{"compound": "Sn₃GeSi₂", "space_group": "Imm2, #44", "method": "DFT (PBE)", "mean atomic volume [Å³ per atom]": 29}